DFT results

Formula, Space group, Method, Result
LaIr2Sn2, I4/mmm, r2SCAN meta-GGA, avg. Im ε_inter for λ from 800 to 2500 nm 24
HfFeRhSn intermetallic, F-43m, r2SCAN meta-GGA, magnetization M 0.00 Bohr magnetons per atom
rubidium barium manganese iodide Rb2BaMnI6, R-3, r2SCAN+U+rVV10, principal EFG component Vzz at the I site 19.7 ×10²¹ V/m²; electric field gradient asymmetry η at the iodine nucleus 0.05; modulus of the iodine nuclear quadrupole coupling e²Qq/h 327 MHz; I NQR frequency ν_NQR (highest line) 98.2 MHz
ErGa3 intermetallic, Pm-3m, r2SCAN meta-GGA, bulk modulus B0 77 GPa
Ti3Mn2Ga intermetallic, P4/mmm, r2SCAN meta-GGA, elastic constant C11 312 GPa; elastic constant C12 91.0 GPa; elastic constant C13 109 GPa; elastic constant C33 255 GPa; elastic constant C44 64.0 GPa; elastic constant C66 80.4 GPa
lanthanum rhodium germanide La3Rh4Ge4, I-43m, r2SCAN meta-GGA, real part of the dielectric function at 633 nm 2.8; dielectric loss factor ε″ at 633 nm wavelength 17
BaPd5In2 intermetallic, Immm, r2SCAN meta-GGA, reflectance (λ = 450 nm) 57 %; reflectance (λ = 550 nm) 59 %; reflectance (λ = 633 nm) 60 %; reflectance (λ = 650 nm) 60 %
PuHBr2, P6_3/mmc, HSE06 hybrid DFT, calculated minimum direct band gap 3.15 eV